Calculated properties

Within anisotropic Eliashberg theory in r2SCAN, La$_4$P$_3$Se (space group Cmmm, orthorhombic) is found to have a superconducting transition temperature from anisotropic Eliashberg theory in r2SCAN, including any correction for spin-orbit coupling of 0.0 K. Within anisotropic Eliashberg theory in r2SCAN, Zr2SiN (space group P63/mmc) is found to have a superconducting transition temperature from anisotropic Eliashberg theory in r2SCAN, including any correction for spin-orbit coupling of 6.9 K. Ho2Ga3Si (space group Pmm2) was studied in anisotropic Eliashberg theory in r2SCAN, where its superconducting transition temperature from anisotropic Eliashberg theory in r2SCAN, including any correction for spin-orbit coupling equals 1.4 K. Within anisotropic Eliashberg theory in r2SCAN, ordered TiGa$_{1.5}$Al$_{0.5}$ (space group I$\bar{4}$m2, tetragonal) (spin-orbit: if heavy) is found to have a superconducting transition temperature from anisotropic Eliashberg theory in r2SCAN, including any correction for spin-orbit coupling of 0.0 K. RuRhGa$_2$ (space group Fm$\bar{3}$m, cubic) (spin-orbit: if heavy) was studied in anisotropic Eliashberg theory in r2SCAN, where its superconducting transition temperature from anisotropic Eliashberg theory in r2SCAN, including any correction for spin-orbit coupling equals 0.0 K. BaCa$_6$Mg$_6$ (space group Immm, orthorhombic) was studied in anisotropic Eliashberg theory in r2SCAN, where its superconducting transition temperature from anisotropic Eliashberg theory in r2SCAN, including any correction for spin-orbit coupling equals 0.0 K. V$_3$Mo$_3$Si$_2$ (space group R32, rhombohedral) was studied in anisotropic Eliashberg theory in r2SCAN, where its superconducting transition temperature from anisotropic Eliashberg theory in r2SCAN, including any correction for spin-orbit coupling equals 0.2 K. Sc4ZrN4 (space group Cm) (spin-orbit: if heavy) was studied in anisotropic Eliashberg theory in r2SCAN, where its superconducting transition temperature from anisotropic Eliashberg theory in r2SCAN, including any correction for spin-orbit coupling equals 0.2 K. Sc$_2$InS$_4$ (space group Fd$\bar{3}$m, cubic) was studied in anisotropic Eliashberg theory in r2SCAN, where its superconducting transition temperature from anisotropic Eliashberg theory in r2SCAN, including any correction for spin-orbit coupling equals 12.1 K. Within anisotropic Eliashberg theory in r2SCAN, CaRu$_6$P$_4$ (space group P$\bar{6}$m2, hexagonal) is found to have a superconducting transition temperature from anisotropic Eliashberg theory in r2SCAN, including any correction for spin-orbit coupling of 0.0 K. Within anisotropic Eliashberg theory in r2SCAN, BaPdGe$_2$ (space group Cmcm, orthorhombic) is found to have a superconducting transition temperature from anisotropic Eliashberg theory in r2SCAN, including any correction for spin-orbit coupling of 4.2 K. Within anisotropic Eliashberg theory in r2SCAN, Ti5C4N (space group R-3m) is found to have a superconducting transition temperature from anisotropic Eliashberg theory in r2SCAN, including any correction for spin-orbit coupling of 0.6 K. indium(I) sulfide (In$_2$S) (space group P$\bar{3}$m1, trigonal) was studied in anisotropic Eliashberg theory in r2SCAN, where its superconducting transition temperature from anisotropic Eliashberg theory in r2SCAN, including any correction for spin-orbit coupling equals 7.1 K. Within anisotropic Eliashberg theory in r2SCAN, V4AlC3 MAX phase (space group P63/mmc) is found to have a superconducting transition temperature from anisotropic Eliashberg theory in r2SCAN, including any correction for spin-orbit coupling of 0.0 K. Ca$_3$Cu$_4$Zn$_4$ (space group I$\bar{4}$3m, cubic) was studied in anisotropic Eliashberg theory in r2SCAN, where its superconducting transition temperature from anisotropic Eliashberg theory in r2SCAN, including any correction for spin-orbit coupling equals 0.0 K. Er2NiS (space group R-3m) (spin-orbit: if heavy) was studied in anisotropic Eliashberg theory in r2SCAN, where its superconducting transition temperature from anisotropic Eliashberg theory in r2SCAN, including any correction for spin-orbit coupling equals 2.6 K. Within anisotropic Eliashberg theory in r2SCAN, Sc$_4$CS$_2$ (space group Cmmm, orthorhombic) is found to have a superconducting transition temperature from anisotropic Eliashberg theory in r2SCAN, including any correction for spin-orbit coupling of 0.0 K. Within anisotropic Eliashberg theory in r2SCAN, Cu$_3$SeBr$_2$ (space group Imm2, orthorhombic) is found to have a superconducting transition temperature from anisotropic Eliashberg theory in r2SCAN, including any correction for spin-orbit coupling of 0.0 K. Within anisotropic Eliashberg theory in r2SCAN, Nd$_5$AsSe$_4$ (space group Immm, orthorhombic) (spin-orbit: if heavy) is found to have a superconducting transition temperature from anisotropic Eliashberg theory in r2SCAN, including any correction for spin-orbit coupling of 1.7 K. Within anisotropic Eliashberg theory in r2SCAN, nickel subsulfide (Ni$_3$S$_2$) (space group R32, rhombohedral) is found to have a superconducting transition temperature from anisotropic Eliashberg theory in r2SCAN, including any correction for spin-orbit coupling of 0.0 K. Within anisotropic Eliashberg theory in r2SCAN, ScCu$_3$Al$_2$ (space group P6$_3$/mmc, hexagonal) is found to have a superconducting transition temperature from anisotropic Eliashberg theory in r2SCAN, including any correction for spin-orbit coupling of 0.0 K. Y3As2Se (space group Immm) was studied in anisotropic Eliashberg theory in r2SCAN, where its superconducting transition temperature from anisotropic Eliashberg theory in r2SCAN, including any correction for spin-orbit coupling equals 0.0 K. La$_4$Mg (space group I4/m, tetragonal) (spin-orbit: if heavy) was studied in anisotropic Eliashberg theory in r2SCAN, where its superconducting transition temperature from anisotropic Eliashberg theory in r2SCAN, including any correction for spin-orbit coupling equals 8.3 K. BaNi$_2$P$_2$ (space group I4/mmm, tetragonal) was studied in anisotropic Eliashberg theory in r2SCAN, where its superconducting transition temperature from anisotropic Eliashberg theory in r2SCAN, including any correction for spin-orbit coupling equals 3.7 K.